MgZnO2 (Pmc21), N on O's site, an ordered alloy, on the 2a site with 2 Mg + 2 Zn neighbours at a mean 1.98 Å, in the growth that favours it most, with chemical potentials relative to the elements of -1.03 eV for N and -3.28 eV for O by r2SCAN with HSE06 band edges (remark: the host itself is unstable; the chemical potentials are unsure; the defect may not keep this charge in a larger cell; an unsure finite-size correction; not checked against measurements) => energy of formation for net charge +4 with the electron chemical potential at the VBM 1.07 eV